{"compound": "alpha-MoB2", "space_group": "P6/mmm", "system": "Lu substituting for Mo, 5.56% Lu", "method": "DFT (r2SCAN)", "DOS near EF (about ±0.4 eV) [states/eV per atom]": 0.457}
{"compound": "KICl2", "space_group": "C2/c", "system": "neutral Cl vacancy, 32-atom cell", "method": "WC", "total spin magnetic moment of the cell [μ_B]": 1, "largest atomic spin magnetic moment [μ_B]": 0.601}
{"compound": "Nb₃MoCN₂", "space_group": "Immm, #71", "system": "(1 0 0) facet, thickness t = 4.4 Å", "method": "HISS", "calculated band gap [eV]": 0.00}
{"compound": "VMo", "space_group": "Pm-3m, #221", "method": "vdW-DF3-opt2", "remark": "without LO-TO splitting", "highest Γ-point phonon frequency [cm^-1]": 295}
{"compound": "YInZnS₃", "space_group": "Cmcm, #63", "system": "Al substitutional on Zn, 1/6 substitution", "method": "vdW-DF3-opt2", "remark": "doubtful: it includes the strain energy of another functional's geometry", "ΔE_sub [eV]": 0.72}
{"compound": "Mn₂Au₉Ag", "space_group": "P4/mmm, #123", "system": "neutral H interstitial defect, supercell size: 24 atoms, reference: pure elements", "method": "DFT (PBEsol)", "remark": "not the ground state", "E_f [eV]": 0.75}
{"compound": "CdZn₇Se₂Te₆", "space_group": "Pmm2, #25", "system": "neutral Te monovacancy (site 3 of 4), 32-atom supercell", "method": "hybrid DFT (HSE06)", "calculated largest Eg near the Fermi energy [eV]": 1.370, "calculated HOMO-LUMO energy gap ΔEHL [eV]": 1.370}
{"compound": "Ag₂CdSnS₃Se", "space_group": "Cm, #8", "method": "DFT (r2SCAN)", "hole effective mass (harmonic mean over directions) [m₀]": 0.275, "median energy of optical excitations [eV]": 4.822}
{"compound": "ScPdP", "space_group": "Pnma, #62", "system": "(0 0 1) facet, thickness t = 3.7 Å", "method": "hybrid DFT (HSE06)", "remark": "doubtful: it includes the strain energy of another functional's geometry", "surface energy [J m⁻²]": 1.63}
{"compound": "ordered Tl₂S₀.₅Se₀.₅", "space_group": "C2/m, #12", "system": "(0 1 0) facet, thickness t = 8.7 Å", "method": "hybrid DFT (HSE06)", "calculated band gap [eV]": 0.88}
{"compound": "SrFeB", "space_group": "P4/nmm, #129", "system": "(1 0 0) facet, thickness t = 9.2 Å", "method": "hybrid DFT (HSE06)", "calculated band gap [eV]": 0.00}
{"compound": "YScPt₂", "space_group": "Fm-3m, #225", "system": "(1 1 0) facet, thickness t = 7.1 Å", "method": "DFT (r2SCAN)", "surface energy [J m⁻²]": 1.15}
{"compound": "BaGaTaO₅", "space_group": "C2/c, #15", "system": "Pb substitutional on Ga, 1/4 substitution", "method": "hybrid DFT (HSE06)", "calculated largest Eg near the Fermi energy [eV]": 1.873, "calculated HOMO-LUMO energy gap ΔEHL [eV]": 1.051, "total spin magnetic moment of the cell [μ_B]": 1, "largest atomic spin magnetic moment [μ_B]": 0.180}
{"compound": "CoPt₂", "space_group": "Cmcm, #63", "system": "(0 0 1) facet, thickness t = 3.8 Å", "method": "optPBE-vdW", "remark": "doubtful: it includes the strain energy of another functional's geometry", "surface energy [J m⁻²]": 2.11}
{"compound": "SrMg3Ag2", "space_group": "P6/mmm", "system": "neutral Sr vacancy, 36-atom cell, from the pure elements", "method": "DFT (r2SCAN)", "E_f [eV]": 2.71}
{"compound": "H₄MnO₂Br₂", "space_group": "C2/m, #12", "method": "PBEsol+DMFT", "remark": "not the ground state", "maximum dynamically screened moment of a d shell in the paramagnetic state [μ_B]": 4.852, "instantaneous d-shell moment (maximum over sites) [μ_B]": 4.867}